compound  space group  case  experiment  method  remark  result
Al4P3Sb  Amm2  -  -  WC  -  calculated bandgap energy 0.34 eV
Fe2O5Sr2  P4/mmm, no. 123  FM  Fe2O5Sr2 (Ima2): formation enthalpy -509.6 kcal/mol (298 K)  PBEsol  doubtful: it includes the strain energy of another functional's geometry  ΔEf -2.07 eV/atom
BaMnO3  P6_3mc, no. 186  biaxial ε∥ = +1.5%, (0001) plane  -  WC  -  magnetization M 0.60 μ_B/atom
HfSeS  P3m1  -  -  PBE  -  calculated bandgap energy 0.75 eV
Zn6SSe5  P3m1  -  -  PET-MAD-S 1.6 (machine-learned potential)  -  ΔEf -0.89 eV/atom
CsLaSi4  Pmmm  -  -  PET-OMat-S (machine-learned potential)  without LO-TO splitting  maximum zone-center phonon frequency (no LO-TO splitting) 458 cm⁻¹
Nd2O6TiZn  P4/mmm, no. 123  under 15 GPa pressure  -  PBEsol  -  V/N 10.9 A^3/atom
C4TaZr5  P3m1, no. 156  under 4.5 GPa pressure  -  PBE  -  V/N 15.0 A^3/atom
MnNiGa2  Fm-3m  -  -  PBE  -  V/N 12.5 A^3/atom
SiO2  C2  +1.5% biaxial strain in the (001) plane  SiO2 (amorphous): electron mass 0.5 m_e (film, tunnelling effective mass, thermally grown thin oxide, Fowler-Nordheim tunnelling)  PBE  -  average electron effective mass 0.58 m₀
MoS3Ti  P2_1/m, no. 11  -  -  PBEsol  -  V/N 16.1 A^3/atom
Hf2O8SiSn  P-1, no. 2  biaxial ε∥ = +0.5%, (010) plane  -  PBEsol  -  elastic strain energy 0.547 meV atom⁻¹; mean in-plane stress (negative in compression) 1.876 GPa
C2LaNi  Amm2, no. 38  -  -  WC  -  V/N 13.6 A^3/atom
Cd4S2SeTe  R3m  -  -  PET-OMAD-S (machine-learned potential)  -  V/N 27.7 A^3/atom
WSeTe  P-6m2  +2% biaxial strain in the (0001) plane  -  rev-vdW-DF2  -  unit cell dimension a 3.484 Å; lattice parameter c 26.95 Å; mass density 9.151 g/cm³; mean nearest-neighbour distance 2.643 Å; shortest Se nearest-neighbour distance 2.576 Å; longest center-to-vertex distance in the Se coordination polyhedron 2.585 Å
S3SeTi2  -  two-dimensional crystal  -  LDA  -  CBM depth below vacuum 6.08 eV